Compound, Symmetry, Theory, Remark, Result
YHTe, "P-6m2, No. 187", r2SCAN+rVV10, -, mean atomic volume 19.4 A^3/atom
LiSbTeO6, "R3, No. 146", r2SCAN+rVV10, -, ΔE_f -1.50 eV/atom
Th2RuPtPb, "Pmc2_1, No. 26", DFT (r2SCAN), -, mean atomic volume 23.9 A^3/atom
GdCoIn5, P4/mmm, DFT (r2SCAN), -, maximum on-site magnetic moment 7.18 μ_B; volume magnetization μ_0M 0.00 T; absolute spin polarisation at the Fermi level 0.0 %; energetic preference for ferromagnetism over the lowest-lying alternative ordering -23 meV per magnetic atom
BaSi, "Cmcm, No. 63", DFT (PBE), -, magnetic moment 0.00 μ_B/atom
RaBaPd2P2, "P2_1, No. 4", DFT (r2SCAN), -, crystallographic density D_x 7.19 g cm⁻³; E_hull (compound itself excluded from the hull) 14 meV/atom; cohesive energy (E_coh) 4.12 eV/atom; density of states at the Fermi level 0.31 per eV per atom
(001)-oriented PrNiH3 surface, "Cmcm, No. 63", DFT (r2SCAN), -, vacuum work function 3.10 eV
LaNiCu4, "P-6m2, No. 187", DFT (r2SCAN), -, magnetic moment 0.00 μ_B/atom
(0001)-oriented ScGaS3 surface, "P-3m1, No. 164", r2SCAN+rVV10, -, E_vac − E_VBM 5.27 eV
LiTl2InCl6, "Fm-3m, No. 225", r2SCAN+rVV10, -, magnetic moment 0.00 μ_B/atom
PtTe5, "P2/m, No. 10", r2SCAN+D4, -, mean atomic volume 29.4 A^3/atom
BaThIr7, R-3m, DFT (PBE), -, crystallographic density D_x 16.78 g cm⁻³; E_hull (compound itself excluded from the hull) 18 meV/atom; cohesive energy (E_coh) 6.91 eV/atom; density of states at the Fermi level 0.89 per eV per atom
"ZnTe, doped with 10^18.3 cm⁻³ As and 10^17 cm⁻³ Cl, grown at 625 °C with anion share 0.8", -, VASP (PBEsol with hybrid band edges), "in holes, at the solubility limit", log₁₀(doping limit/cm⁻³) 17.32
YCo3, C2/m, DFT (r2SCAN), -, ΔE_f -0.09 eV/atom
"(111) C face of zinc-blende SiC strained by +2.6% with CCH, CN and hydrogen each occupying a third of the surface sites", -, DFT (PBEsol), -, energy of grafting 0.220 eV per site
"GaN: GaN with 2 Ga and 1 Mg added, in charge state +2, structure bff94b", -, our DFT code (PBEsol), -, energy relative to the starting structure -0.51 eV